When Al2RhRu (P4/mmm) (-1% [110] uniaxial strain) is calculated with MACE-MPA-0 (machine-learned potential), the energy difference ΔE with respect to the unstrained lattice is 1.374 meV per atom and the uniaxial stress (+ tensile, − compressive) is -3.248 GPa.
We ran r²SCAN on CoCuNb (Imma) (+1.6% biaxial strain in (001), no Poisson relaxation) and found that its density of electronic states g(E) within roughly 0.2 eV on either side of the Fermi level is 1.019 states/eV per atom, its spin polarisation of the electronic states near the Fermi level is 1.44 % and its maximum site-projected spin moment is 1.524 μ_B.
When LiPTe2 (R3m) is calculated with PET-MAD-S 1.6 (machine-learned potential), the volume is 29.8 Å3/atom.
When C2SiV (P3m1) is calculated with PET-OMat-S (machine-learned potential), the VRH shear modulus G is 85.40 GPa, the polycrystalline Young's modulus (Hill) is 223.6 GPa, the elastic stiffness c11 is 340.8 GPa, the elastic stiffness c12 is 115.5 GPa, the elastic stiffness c13 is 121.8 GPa and the elastic stiffness c33 is 358.7 GPa.